Simulation summary

r2SCAN run on NbP [I4₁md], free-standing (100) nanofilm (thickness 0.67 nm), 4 atomic layers, with 2.6 H atoms/nm² adsorbed in an ordered layer on the top face (remark: not checked against measurements) finished: adsorption energy per H atom relative to ½ H₂ (negative = bound, no ZPE) = -1.30 eV
RPBE on rescaled r2SCAN geometries run on TaP [I4₁md], free-standing (001) nanofilm (thickness 0.57 nm), 4 atomic layers, unlike faces with the top one Ta-terminated, with 9 H atoms/nm² adsorbed in an ordered layer on the top face (remark: not checked against measurements; the relaxation wasn't fully converged) finished: adsorption energy per H atom relative to ½ H₂ (negative = bound, no ZPE) = -0.90 eV
PBEsol on rescaled r2SCAN geometries run on NbAs [I4₁md], free-standing (112) nanofilm (thickness 0.68 nm), 6 atomic layers, unlike faces with the top one Nb-terminated, with 3.2 H atoms/nm² adsorbed in an ordered layer on the top face (remark: not checked against measurements) finished: adsorption energy per H atom relative to ½ H₂ (negative = bound, no ZPE) = -1.07 eV
PBEsol on rescaled r2SCAN geometries run on CoSi [P2₁3], free-standing (100) nanofilm (thickness 1.75 nm), 32 atomic layers, both faces Co/Si-terminated and cut 0.87 Å above the next Co/Si layer, with 5.2 H atoms/nm² adsorbed in an ordered layer on the top face (remark: not checked against measurements) finished: adsorption energy per H atom relative to ½ H₂ (negative = bound, no ZPE) = -0.30 eV
PBEsol on rescaled r2SCAN geometries run on Os [P6₃/mmc], free-standing (0001) nanofilm (thickness 1.08 nm), 5 atomic layers, with 7.7 H atoms/nm² adsorbed in an ordered layer on the top face (remark: not checked against measurements) finished: adsorption energy per H atom relative to ½ H₂ (negative = bound, no ZPE) = -0.69 eV